Calculated properties

SevenNet-l3i5+D3(BJ) (machine-learned potential) predicts that RuLaSrBaO6 (R3, no. 146) ((0001) in-plane biaxial strain of -3%) has a cell volume per atom of 15 Å^3/atom.

rSCAN gives ZrHfN2 (P-6m2, no. 187) an average DOS within approximately ±0.2 eV of the Fermi level of 0.254 states/eV per atom.

PBEsol predicts that Ni2CoRuSi8 (Cm, no. 8) has a cell volume per atom of 13 Å^3/atom.

r²SCAN predicts that CrTiC2 (R-3m, no. 166) ((11-20) in-plane biaxial strain of +0.8%) has an average DOS within approximately ±0.2 eV of the Fermi level of 0.438 states/eV per atom and a Fermi velocity averaged over the Fermi surface of 3.121 10⁵ m/s.